1. amorphous In-Zn-O (In:Zn = 1:3) containing one interstitial O2 molecule, cavity-adjacent site, triplet η¹-O2 when q = 0, terminal O not metal-coordinated, bound O at r(Zn–O) = 2.47 Å, E_C − E_F = 0, relative to O2(g): HISS (remark: a learned potential made the glass; not checked against measurements, and a related check on crystals missed; without dispersion; one site in one model) formation energy of the defect in the 0 charge state 1.21 eV, formation energy of the defect in the -1 charge state 0.21 eV
2. SiClCH3 adsorbed on Si-terminated HfSi(210) (axes b < c < a): rev-vdW-DF2 (remark: this method missed its lab check; some starts fell apart, so it may be short-lived) E_f (vs. CH4(g), SiH4(g), HCl(g), H2(g)) -1.66 eV